DFT results

Task: estimate the DFT (r2SCAN) result for As1 Cu2 Hf2 P1 Si1 Sn1 (No. 24).
Answer: volume 16.5 Å³/atom

Q: What does optB88-vdW give for Al4 As2 P1 Sb1 (No. 82)?
A: The volume is 24.8 Å³/atom.

Task: estimate the DFT (r2SCAN) result for Au1 Pd2 (No. 15).
Answer: volume 15.9 Å³/atom

Q: What does DFT (PBEsol) give for Pd1 Ru3 Si3 Zr2 (No. 38)?
A: The volume is 14.9 Å³/atom.

Task: estimate the optB88-vdW result for Ni5 Ti1 (No. 216).
Answer: volume 11.7 Å³/atom

Q: What does EAM (force field) give for Ni8 Ti1 Zr7 (No. 139)?
A: The volume is 15.4 Å³/atom.

Task: estimate the DFT (r2SCAN) result for Cd1 Cs2 Mg3 Na2 Sb4 (No. 8).
Answer: volume 32.6 Å³/atom

Task: estimate the PET-OMat-S+D3(BJ) (machine-learned potential) result for Ca3 F8 Mg1 (No. 71).
Answer: volume 14.8 Å³/atom